Calculated properties

According to a mean-field microkinetic model on r2SCAN+rVV10//rev-vdW-DF2 (worse than guessing on published processes), thermal atomic layer deposition of Rh on Rh(100) using [RhCl(CO)2]2 and H2O (doses: 10 Pa for 2 s then 100 Pa for 10 s, with 5 s purges) (remark: this model missed its lab check; the model has no sink for the precursor's carbon, so any that stays limits growth; saturation is unsure, as dense layers rebuild the surface; self-limited growth) has a net growth per cycle of rhodium at a deposition temperature of 200 °C of 6.3 atoms/nm² and a net growth per cycle of rhodium at a deposition temperature of 300 °C of 12 atoms/nm².